First-principles data

PBEsol run on IrSn (space group No. 164), silicon replacing tin, 1 in 18 finished: substitution energy = -0.82 eV
r2SCAN run on Fe3O4 (space group No. 141), iridium replacing iron (6-fold site), 1 in 12 finished: substitution energy = 2.32 eV
r2SCAN+D3(BJ)-ATM run on RuAsO4 (space group No. 109), hydrogen replacing oxygen (next to 2 As and 1 Ru), 1 in 16 finished: substitution energy = 2.86 eV
PBEsol run on L21 HfCo2Sn, palladium replacing cobalt, 1 in 16 finished: substitution energy = -0.14 eV
vdW-DF-cx run on KSb2Se4 (space group P-1), S substituting for Se (site 1 of 4), 1 in 16 (remark: doubtful: it includes the strain energy of another functional's geometry) finished: substitution energy = -0.21 eV
PBEsol run on Cu2HgSiS2Te2 (space group No. 5), zinc replacing copper, 1 in 8 (remark: doubtful) finished: substitution energy = 0.11 eV
HSE06 run on SrLaNiO4 (space group No. 107), cadmium replacing nickel, 1 in 5 (remark: doubtful: it includes the strain energy of another functional's geometry) finished: substitution energy = 2.28 eV
r2SCAN run on Au2Sb (space group P63/mmc), Si substituting for Sb, 1 in 8 finished: substitution energy = 0.37 eV
PET-OMAD-S (machine-learned potential) run on BaPt2P (space group No. 141), arsenic replacing phosphorus, 1 in 8 finished: substitution energy = 0.72 eV
LDA run on SnSi6C4Ge3 (space group P1), In substituting for Si (site 1 of 6), 1 in 18 (remark: doubtful: it includes the strain energy of another functional's geometry) finished: substitution energy = -0.84 eV
HSE06 run on RuAl2 (space group I4/mmm), Co substituting for Al, 1 in 32 (remark: doubtful: it includes the strain energy of another functional's geometry) finished: substitution energy = 1.68 eV
PET-OMat-S (machine-learned potential) run on MgYCu2 (space group No. 225), lanthanum replacing yttrium, 1 in 8 finished: substitution energy = 0.20 eV